PBEsol predicts that cubic Cu4HgHf (F-43m) has a cell volume per atom of 14 Å^3/atom.
HISS gives Mo3N (P-6m2) a cell volume per atom of 13 Å^3/atom.